the reaction of InCl₃ with CH₃OH to form In(CH₃O)Cl₂ and HCl in the gas phase was studied in ωB97X-D3(BJ), where its bond length r(In–Cl) (reactant 1, reacting bond) equals 2.28 Å, its Mayer's bond order for the reacting indium-chlorine bond in the first-listed reactant equals 1.06, its In partial charge in the first reactant (Hirshfeld scheme) equals 0.67 e, its length of the reacting H–O bond in the second reactant equals 0.96 Å and its Mayer bond order of the second reactant's reacting hydrogen–oxygen bond equals 0.98. gaseous InCl2(PH3)⁺ (singlet, cation of: dichloro(phosphine)indium) was studied in ωB97X-D3(BJ), where its r(In-Cl) (center to ligand) equals 2.247 Å, its r(In-P) equals 2.586 Å, its angle between two In–Cl bonds equals 141 degrees, its smallest chlorine–indium–phosphorus angle equals 108 degrees and its largest Cl–In–P bond angle equals 110 degrees. Within ωB97X-D3(BJ), gaseous InCl3(py) (name: trichloro(pyridine)indium) is found to have a r(In-Cl) (center to ligand) of 2.324 Å, a r(In-N) of 2.238 Å, a smallest ∠(Cl–In–Cl) of 116 degrees, a θ_max(Cl–In–Cl) of 119 degrees, a smallest chlorine–indium–nitrogen angle of 99 degrees and a largest Cl–In–N bond angle of 102 degrees. the reactant complex of the gas-phase ligand exchange InCl3 + AlH(CH3)2 → InHCl2 + Al(CH3)2Cl (singlet) was studied in ωB97X-D3(BJ), where its In–Cl separation for the bond that undergoes scission in the reaction equals 2.49 Å, its bond order (Mayer) of the In–Cl bond broken on going from reactants to products equals 0.47, its Al–H separation for the bond that undergoes scission in the reaction equals 1.58 Å, its bond order (Mayer) of the Al–H bond broken on going from reactants to products equals 0.97, its In–H distance (bond formed in the reaction) equals 3.69 Å and its Mayer bond order of the new In–H bond made by the reaction equals 0.00. the gas-phase formation of In(SiH₃)Cl₂ and HCl from InCl₃ and SiH₄ by silylation was studied in ωB97X-D3(BJ), where its bond length r(In–Cl) (reactant 1, reacting bond) equals 2.28 Å, its Mayer's bond order for the reacting indium-chlorine bond in the first-listed reactant equals 1.06, its In partial charge in the first reactant (Hirshfeld scheme) equals 0.67 e, its length of the reacting H–Si bond in the second reactant equals 1.48 Å and its Mayer bond order of the second reactant's reacting hydrogen–silicon bond equals 0.96. gaseous InCl3(CO) (name: carbonyltrichloroindium) was studied in ωB97X-D3(BJ), where its r(In-Cl) (center to ligand) equals 2.299 Å, its r(In-C) equals 2.581 Å, its smallest carbon–indium–chlorine angle equals 94 degrees, its largest C–In–Cl bond angle equals 95 degrees and its angle between two In–Cl bonds equals 119 degrees. Within ωB97X-D3(BJ), the reactant complex of the gas-phase protolysis InCl3 + HI → InCl2I + HCl (singlet) is found to have an In–Cl separation for the bond that undergoes scission in the reaction of 2.31 Å, a bond order (Mayer) of the In–Cl bond broken on going from reactants to products of 0.98, a H–I separation for the bond that undergoes scission in the reaction of 1.61 Å, a bond order (Mayer) of the H–I bond broken on going from reactants to products of 0.96, an In–I distance (bond formed in the reaction) of 2.94 Å and a Mayer bond order of the new In–I bond made by the reaction of 0.37. the reactant complex of the gas-phase insertion InCl3 + SiCl2 → In(SiCl3)Cl2 (singlet) was studied in ωB97X-D3(BJ), where its In–Cl separation for the bond that undergoes scission in the reaction equals 2.47 Å, its bond order (Mayer) of the In–Cl bond broken on going from reactants to products equals 0.54, its In–Si distance (bond formed in the reaction) equals 3.43 Å, its Mayer bond order of the new In–Si bond made by the reaction equals 0.00, its Si–Cl distance (bond formed in the reaction) equals 2.36 Å and its Mayer bond order of the new Si–Cl bond made by the reaction equals 0.67. Within PBE0-D3(BJ), gaseous InCl2(hmds) (hmds: bis(trimethylsilyl)amido) is found to have a central-atom-to-ligand In-Cl distance of 2.318 Å, a central-atom-to-ligand In-N distance of 2.017 Å, an IAO charge on the central In of 1.05 e and a Bader charge of the central In atom of 1.65 e. Within ωB97X-D3(BJ), the metathesis reaction InCl₃ + Si₂H₆ → InHCl₂ + SiH₃SiH₂Cl in the gas phase is found to have a bond length r(In–Cl) (reactant 1, reacting bond) of 2.28 Å, a Mayer's bond order for the reacting indium-chlorine bond in the first-listed reactant of 1.06, an In partial charge in the first reactant (Hirshfeld scheme) of 0.67 e, a length of the reacting Si–H bond in the second reactant of 1.49 Å, a Mayer bond order of the second reactant's reacting silicon–hydrogen bond of 0.95 and a Hirshfeld charge q(Si) at the reaction centre of the second reactant of 0.2 e. the pre-reaction complex of the gas-phase silylation InCl₃ + SiH₂Cl₂ → In(SiHCl₂)Cl₂ + HCl (singlet) was studied in ωB97X-D3(BJ), where its In–Cl separation for the bond that undergoes scission in the reaction equals 2.32 Å, its bond order (Mayer) of the In–Cl bond broken on going from reactants to products equals 0.94, its H–Si separation for the bond that undergoes scission in the reaction equals 1.47 Å, its bond order (Mayer) of the H–Si bond broken on going from reactants to products equals 0.94, its In–Si distance (bond formed in the reaction) equals 3.60 Å and its Mayer bond order of the new In–Si bond made by the reaction equals 0.00. Within ωB97X-D3(BJ), the gas-phase ligand exchange In(CH3)3 + SiCl4 → In(CH3)2Cl + SiCl3CH3 is found to have a new In–Cl bond length in the first product of 2.36 Å, a BO_Mayer(In–Cl) of the new bond in product 1 of 0.92, a partial atomic charge (Hirshfeld) on In in product 1 of 0.62 e, a r(Si–C) for the bond formed in the second product of 1.84 Å, a Mayer bond order of the second product's new silicon–carbon bond of 1.18 and a Hirshfeld charge of the silicon atom in the second product of 0.36 e. the first-order saddle point on the gas-phase protolysis pathway from InCl₃ + HCOOH to In(HCOO)Cl₂ + HCl (singlet path) was studied in ωB97X-D3(BJ), where its breaking In–Cl bond length equals 2.68 Å, its bond order (Mayer) of the In–Cl bond undergoing cleavage equals 0.37, its breaking H–O bond length equals 1.82 Å, its bond order (Mayer) of the H–O bond undergoing cleavage equals 0.04, its incipient In–O bond distance equals 2.10 Å and its Mayer bond order of the forming In-O bond equals 0.81. Within ωB97X-D3(BJ), the reaction of InCl₃ with N₂H₄ to form In(NH₂NH)Cl₂ and HCl in the gas phase is found to have a bond length r(In–Cl) (reactant 1, reacting bond) of 2.28 Å, a Mayer's bond order for the reacting indium-chlorine bond in the first-listed reactant of 1.06, an In partial charge in the first reactant (Hirshfeld scheme) of 0.67 e, a length of the reacting H–N bond in the second reactant of 1.02 Å and a Mayer bond order of the second reactant's reacting hydrogen–nitrogen bond of 0.99. gaseous InCl2(NEt2)⁻ (doublet, anion of: dichloro(diethylamido)indium) was studied in ωB97X-D3(BJ), where its r(In-Cl) (center to ligand) equals 2.457 Å, its r(In-N) equals 2.115 Å, its angle between two In–Cl bonds equals 106 degrees, its smallest chlorine–indium–nitrogen angle equals 103 degrees and its largest Cl–In–N bond angle equals 108 degrees. Within PBE0-D3(BJ), gaseous InCl2(NC4H8) (NC4H8: pyrrolidino) is found to have a central-atom-to-ligand In-Cl distance of 2.311 Å, a central-atom-to-ligand In-N distance of 1.981 Å, an IAO charge on the central In of 1.03 e and a Bader charge of the central In atom of 1.61 e.